When WNi2Au (P4/mmm, tetragonal) is calculated with r2SCAN+rVV10, the mean atomic volume is 13.4 A^3/atom.
We ran DFT-HSE06 on CaGa2 (P63/mmc, hexagonal) and found that its mean atomic volume is 21.3 A^3/atom.